First-principles data

## C₂₂H₂₀Mn₂N₄O₁₂P₂ in #2
r2SCAN+rVV10 shifted to the HSE06 gap results
index of refraction at 589 nm along a principal axis tilted 29° from a: 1.54
principal refractive index at 589 nm (axis inclined 30° to c): 1.75
index of refraction at 50° to the b-axis for a wavelength of 589 nm: 1.90

## Cr(BF₄)₂ in #15
r2SCAN+U shifted to the HSE06 gap results
principal refractive index at 589 nm (axis inclined 25° to c): 1.36
refractive index along the b axis at 589 nm: 1.37
index of refraction at 589 nm along a principal axis tilted 47° from a: 1.38

## Na₄B₂O₅ in #15
r2SCAN shifted to the HSE06 gap results
n (λ = 589 nm, E nearly ⊥ ab): 1.52
refractive index along the b axis at 589 nm: 1.54
index of refraction at 589 nm along a principal axis tilted 4° from a: 1.56

## BaCuNpSe₃ in #11
r2SCAN+rVV10 shifted to the HSE06 gap results
index of refraction at 589 nm along a principal axis tilted 4° from a: 2.65
n (λ = 589 nm, E nearly ⊥ ab): 2.74
refractive index along the b axis at 589 nm: 3.10

## ordered LiHf₀.₅Ti₀.₅IrSn in #115
r2SCAN shifted to the HSE06 gap results
n(E ⊥ c) at 589 nm: 4.99
refractive index for 589 nm light polarised parallel to the c-axis: 4.79

## C18H15NO2 in P-1
r2SCAN+rVV10 shifted to the HSE06 gap results
principal refractive index at 589 nm (axis inclined 37° to c): 1.64
index of refraction at 589 nm along a principal axis tilted 17° from a: 1.95
index of refraction at 16° to the b-axis for a wavelength of 589 nm: 2.12

## CsCuHgF₆ in #74
r2SCAN shifted to the HSE06 gap results
refractive index n_a at 589 nm: 1.85
refractive index along the b axis at 589 nm: 1.75
refractive index for 589 nm light polarised parallel to the c-axis: 1.75

## weberite-type Ag2MgCrF7 in Imma
r2SCAN+U shifted to the HSE06 gap results
refractive index n_a at 589 nm: 1.60
refractive index along the b axis at 589 nm: 1.60
refractive index for 589 nm light polarised parallel to the c-axis: 1.61